TASK predicts that near-interfacial V_O defect with one Se atom added, a-Al2O3 on a-InGaZnO4 (0.2 Å into the amorphous InGaZnO4 from interface 1) (remark: one site in one model; a metastable level in HSE06; the glass itself may hold the carrier; includes a wider rearrangement of the stack; its depth differs with its charge; the same calculation in HSE06 missed its lab check) has a (+2/+1) charge transition level above the a-InGaZnO4 VBM of 1.91 eV. hybrid DFT (HSE06) predicts that In_Si near the a-SiO2/a-InGaZnO4 interface (2.1 Å into the amorphous SiO2 from interface 2, at a site bonded to 4 O) (remark: one site in one model; a metastable level; includes a wider rearrangement of the stack; involves a charge at which the stack's own anions bond to each other; not converged with the cell's size; this method missed its lab check) has a (+1/0) charge transition level above the a-InGaZnO4 VBM of 1.48 eV, a trap level (+1/0) below E_C of a-InGaZnO4 of 1.14 eV, a (+1/0) charge transition level above the a-SiO2 VBM of 2.50 eV and a trap level (+1/0) below E_C of a-SiO2 of 4.97 eV.